DFT results

Crystal; Space group; Case; Method; B Bader charge [e]; B Bader volume [Å³]
Ru2Al3; I4/mmm; B at a vacancy trap on the Ru sublattice, B next to 4 Ru and 1 Al, one Al atom moved from its own site to a site of Ru; r2SCAN; -0.35; 9.6